DD-PBE0 on HSE06 geometries predicts that the (Sc(Hf)–W(Hf)) defect complex in monoclinic HfO₂ (charge -1, spin 1, about C1 symmetry, nucleus: Sc with 7 O at 2.07 to 2.35 Å, part of the defect, 3.25 Å from the atom with the most spin) has an atomic spin population (Voronoi partitioning) of 0.003 electrons.